First-principles data

Q: What does r2SCAN give for magnesium platinum silicide (Mg8PtSi2) in C2/m?
A: The absorption of a small sphere in water (400 to 700 nm) is 9.8 μm²/μm³ and the absorption of a small sphere in water (700 to 1350 nm) is 3.9 μm²/μm³.